Computed values

Within r²SCAN+rVV10, a Mg atom (bonded to 10 C, and to O of the surface) of intact adsorbed MgCp2 on β-Si3N4(0001) with 6.0 OH and 6.0 NH per nm² (coverage 0.67 per nm²) (remark: the surface is metastable, as it has a lower form) is found to have a smallest bonded Mg–C distance of 2.35 angstrom, a longest Mg–C bond of 2.51 angstrom, a distance from adsorbate Mg to the bonded surface O atom of 2.17 angstrom and a vertical offset Δz from the highest non-H atom of the pre-adsorption surface of 2.2 angstrom.

Within DD-RSH-CAM, Mn on Ce's site in ceria (CeO2) is found to have a shortest Mn–O separation, defect charge +2 of 1.73 angstrom, a Mn off-site displacement, q = +2 of 0.62 angstrom, a shortest Mn–O separation, defect charge 0 of 1.90 angstrom, a Mn off-site displacement, q = 0 of 0.78 angstrom, a shortest Mn–O separation, defect charge -1 of 1.89 angstrom and a Mn off-site displacement, q = -1 of 0.92 angstrom.